First-principles data

| Crystal | System | Theory | Remark | Result |
|---|---|---|---|---|
| gas-phase ligand exchange Sc(Me-amd)3 + BH3 → ScH(Me-amd)2 + BH2N(C(CH3)(NCH3))(CH3) | Me-amd: N,N'-dimethylacetamidinate | PBE0-D3(BJ)//ωB97X-D3(BJ) | not checked against measurements; a lower saddle may exist | transition-state enthalpy at 298 K (relative to the separated reactants, singlet path, step 1 of 2) -10.3 kJ/mol |
| the gas-phase protolysis PtCl2(CO)2 + CH3C(O)OH → Pt(CH3C(O)O)Cl(CO)2 + HCl | - | r²SCAN-D4//ωB97X-D3(BJ) | the same calculation in ωB97M-V missed its lab check on activation energies | transition-state enthalpy at 298 K (relative to the separated reactants, singlet path, step 2 of 2) 4.6 kJ/mol |
| ligand redistribution Nb(CH3)3Cl2(g) + Zn(C2H5)2(g) → Nb(C2H5)(CH3)3Cl(g) + Zn(C2H5)Cl(g) | - | r²SCAN-D4//ωB97X-D3(BJ) | not checked against measurements; DFT didn't confirm the whole path; the saddle lies below the separated products; a lower saddle may exist; part of the path wasn't followed, so the barrier may be higher | transition-state enthalpy at 298 K (relative to the separated reactants, singlet path) 19.1 kJ/mol |
| gas-phase ligand exchange Ru(CH3)Cp(CO)2 + Al(CH3)3 → Ru(CH3)2(CO)2 + Al(CH3)2Cp | - | PBE0-D3(BJ)//ωB97X-D3(BJ) | not checked against measurements | transition-state enthalpy at 298 K (relative to the separated reactants, singlet path, step 1 of 2) 100.4 kJ/mol |
| the gas-phase ligand exchange SiH(CH3)3 + SiCl(CH3)3 → SiHCl(CH3)2 + Si(CH3)4 | - | PBE0-D3(BJ)//ωB97X-D3(BJ) | not checked against measurements | transition-state enthalpy at 298 K (relative to the separated reactants, singlet path, step 1 of 2) 214.3 kJ/mol |
| ligand redistribution ScBr3(g) + SiF4(g) → ScBr2F(g) + SiBrF3(g) | - | r²SCAN-D4//ωB97X-D3(BJ) | not checked against measurements; the saddle lies below the separated products; part of the path wasn't followed, so the barrier may be higher | transition-state enthalpy at 298 K (relative to the separated reactants, singlet path) 4.9 kJ/mol |
| the gas-phase ligand exchange Rh(MeCp)(chd) + Al(CH3)3 → Rh(CH3)(chd) + Al(MeCp)(CH3)2 | chd: 1,3-cyclohexadiene | PW6B95-D3(BJ)//ωB97X-D3(BJ) | not checked against measurements | transition-state enthalpy at 298 K (relative to the separated reactants, singlet path, step 1 of 2) 49.1 kJ/mol |
| the gas-phase insertion WF6 + GeH2 → W(GeH2F)F5 | - | PW6B95-D3(BJ)//ωB97X-D3(BJ) | the same calculation in ωB97M-V missed its lab check on activation energies | transition-state enthalpy at 298 K (relative to the separated reactants, singlet path, step 1 of 2) 10.7 kJ/mol |
| gas-phase ligand exchange Pt(acac)2 + Al(CH3)2Cl → Pt(acac)Cl + Al(acac)(CH3)2 | acac: acetylacetonate | r²SCAN-D4//ωB97X-D3(BJ) | not checked against measurements | transition-state enthalpy at 298 K (relative to the separated reactants, singlet path, step 1 of 2) -11.5 kJ/mol |
| gas-phase protolysis Ru(Me-amd)2(CO)2 + HI → Ru(Me-amd)I(CO)2 + HMe-amd | HMe-amd: N,N'-dimethylacetamidine, Me-amd: N,N'-dimethylacetamidinate | PBE0-D3(BJ)//ωB97X-D3(BJ) | the same calculation in ωB97M-V missed its lab check on activation energies | transition-state enthalpy at 298 K (relative to the separated reactants, singlet path, step 2 of 2) -52.6 kJ/mol |
| ligand redistribution Mo(CH3)Cl4(g) + Al(CH3)3(g) → Mo(CH3)2Cl3(g) + Al(CH3)2Cl(g) | - | PBE0-D3(BJ)//ωB97X-D3(BJ) | not checked against measurements | transition-state enthalpy at 298 K (relative to the separated reactants, doublet path, step 2 of 2) -70.6 kJ/mol |
| gas-phase reaction CpMo(CO)2(CH2CHCH2) + BCl3 → CpMo(CO)2Cl + BCl2CH2CHCH2 | - | PBE0-D3(BJ)//ωB97X-D3(BJ) | not checked against measurements | transition-state enthalpy at 298 K (relative to the separated reactants, singlet path, step 1 of 2) 51.1 kJ/mol |
| the gas-phase ligand exchange HfCl4 + BBr3 → HfBrCl3 + BBr2Cl | - | r²SCAN-D4//ωB97X-D3(BJ) | not checked against measurements | transition-state enthalpy at 298 K (relative to the separated reactants, singlet path, step 2 of 2) 5.7 kJ/mol |
| the gas-phase ligand exchange WH(O)2Cl + AlH3 → WH2(O)2 + AlH2Cl | - | ωB97M-V//ωB97X-D3(BJ) | not checked against measurements | transition-state enthalpy at 298 K (relative to the separated reactants, singlet path, step 1 of 2) -89.7 kJ/mol |
| gas-phase ligand exchange MoCp2Cl2 + AlH3 → MoHCpCl2 + AlH2Cp | - | PW6B95-D3(BJ)//ωB97X-D3(BJ) | not checked against measurements; a lower saddle may exist | transition-state enthalpy at 298 K (relative to the separated reactants, triplet path, step 2 of 2) 2.2 kJ/mol |
| ligand redistribution WH2F4(g) + AlH3(g) → WH3F3(g) + AlH2F(g) | - | r²SCAN-D4//ωB97X-D3(BJ) | not checked against measurements; part of the path wasn't followed, so the barrier may be higher | transition-state enthalpy at 298 K (relative to the separated reactants, singlet path) -65.8 kJ/mol |
| the gas-phase ligand exchange Rh(EtCp)(CO)2 + AlCl3 → RhCl(CO)2 + Al(EtCp)Cl2 | - | PBE0-D3(BJ)//ωB97X-D3(BJ) | not checked against measurements | transition-state enthalpy at 298 K (relative to the separated reactants, singlet path, step 1 of 2) 9.3 kJ/mol |
| ligand redistribution CrO2Cl2(g) + AlH(CH3)2(g) → CrH(O)2Cl(g) + Al(CH3)2Cl(g) | - | CCSD(T)//ωB97X-D3(BJ) | not checked against measurements; one step's saddle wasn't found in DFT; its basis overbinds saddles with such heavy atoms, so the barrier is probably too low | transition-state enthalpy at 298 K (relative to the separated reactants, singlet path, step 1 of 2) -17.8 kJ/mol |
| ligand redistribution WBr5(g) + BCl3(g) → WBr4Cl(g) + BBrCl2(g) | - | PW6B95-D3(BJ)//ωB97X-D3(BJ) | not checked against measurements; strong spin-orbit coupling is left out | transition-state enthalpy at 298 K (relative to the separated reactants, doublet path, step 2 of 2) 11.5 kJ/mol |
| gas-phase ligand exchange Rh(acac)(cod) + AlCl3 → Rh(cod)Cl + Al(acac)Cl2 | acac: acetylacetonate, cod: 1,5-cyclooctadiene | ωB97M-V//ωB97X-D3(BJ) | not checked against measurements; a lower saddle may exist; a far lower saddle may exist | transition-state enthalpy at 298 K (relative to the separated reactants, singlet path, step 2 of 2) -149.9 kJ/mol |
| vapor-phase conversion of CuI and N2O to CuOI and N2 via oxygen transfer | - | ωB97M-V//ωB97X-D3(BJ) | this method missed its lab check on activation energies; a far lower saddle may exist | transition-state enthalpy at 298 K (relative to the separated reactants, triplet path, step 1 of 2) 195.0 kJ/mol |
| ligand redistribution RuCl4(g) + AlI3(g) → RuCl3I(g) + AlClI2(g) | - | ωB97M-V//ωB97X-D3(BJ) | not checked against measurements; a ground state's spin is unsure | transition-state enthalpy at 298 K (relative to the separated reactants, singlet path, step 2 of 2) -83.0 kJ/mol |
| gas-phase ligand exchange Rh(Me-amd)(CO)2 + SiH3N(CH3)2 → Rh(N(CH3)2)(CO)2 + SiH3N(C(CH3)(NCH3))(CH3) | Me-amd: N,N'-dimethylacetamidinate | PW6B95-D3(BJ)//ωB97X-D3(BJ) | not checked against measurements | transition-state enthalpy at 298 K (relative to the separated reactants, singlet path, step 1 of 2) 20.3 kJ/mol |
| gas-phase reaction of (acac)Ir(cod) with SiHCl3 to form Ir(SiCl3)(cod) and enolic acetylacetone | Hacac: acetylacetone (enol), acac: acetylacetonate, cod: 1,5-cyclooctadiene | PBE0-D3(BJ)//ωB97X-D3(BJ) | not checked against measurements | transition-state enthalpy at 298 K (relative to the separated reactants, singlet path, step 2 of 2) 20.0 kJ/mol |
| the gas-phase protolysis Mo(CH2CHCH2)4 + HI → Mo(CH2CHCH2)3I + CH3CHCH2 | - | r²SCAN-D4//ωB97X-D3(BJ) | the same calculation in ωB97M-V missed its lab check on activation energies | transition-state enthalpy at 298 K (relative to the separated reactants, singlet path, step 1 of 2) 25.5 kJ/mol |
| gas-phase reaction Ru(C2H5)Cp(CO)2 + Si(OH)(OSiH3)3 → Ru(OSi(OSiH3)3)Cp(CO)2 + C2H6 | second reactant: a molecular model of a lone silanol; surface modeled: silica | r²SCAN-D4//ωB97X-D3(BJ) | not checked against measurements; a lower saddle may exist | transition-state enthalpy at 298 K (relative to the separated reactants, singlet path, step 1 of 2) 116.4 kJ/mol |
| ligand redistribution BBr3(g) + Al(CH3)2Cl(g) → BBr2Cl(g) + Al(CH3)2Br(g) | - | CCSD(T)//ωB97X-D3(BJ) | not checked against measurements; its basis overbinds saddles with such heavy atoms, so the barrier is probably too low | transition-state enthalpy at 298 K (relative to the separated reactants, singlet path, step 1 of 2) -19.0 kJ/mol |
| gas-phase reaction Hf(CH3)2Cp2 + HOSiH2OSiH2OH → Hf(OSiH2OSiH2OH)(CH3)2Cp + CpH | path: direct proton transfer from the second OH; second reactant: a molecular model of a pair of neighbouring silanols; surface modeled: silica | ωB97M-V//ωB97X-D3(BJ) | not checked against measurements; part of the path wasn't followed, so the barrier may be higher | transition-state enthalpy at 298 K (relative to the separated reactants, singlet path, step 2 of 2) 29.2 kJ/mol |
| ligand redistribution ZrF4(g) + BCl3(g) → ZrClF3(g) + BCl2F(g) | - | PBE0-D3(BJ)//ωB97X-D3(BJ) | not checked against measurements | transition-state enthalpy at 298 K (relative to the separated reactants, singlet path, step 1 of 2) -6.2 kJ/mol |
| ligand redistribution NiCl2(g) + SiH2Cl2(g) → NiHCl(g) + SiHCl3(g) | - | CCSD(T)//ωB97X-D3(BJ) (ωB97X-V for some structures) | not checked against measurements; its basis overbinds saddles with such heavy atoms, so the barrier is probably too low | transition-state enthalpy at 298 K (relative to the separated reactants, triplet path, step 1 of 2) 17.6 kJ/mol |
| ligand redistribution TiBr4(g) + Ga(CH3)3(g) → Ti(CH3)Br3(g) + Ga(CH3)2Br(g) | - | PW6B95-D3(BJ)//ωB97X-D3(BJ) | not checked against measurements | transition-state enthalpy at 298 K (relative to the separated reactants, singlet path, step 1 of 2) -11.1 kJ/mol |
| vapor-phase conversion of Pt(PF3)3 and N2O to PtO(PF3)3 and N2 via oxygen transfer | - | r²SCAN-D4//ωB97X-D3(BJ) | the same calculation in ωB97M-V missed its lab check on activation energies; strong spin-orbit coupling is left out; a far lower saddle may exist | transition-state enthalpy at 298 K (relative to the separated reactants, triplet path, step 2 of 2) 200.5 kJ/mol |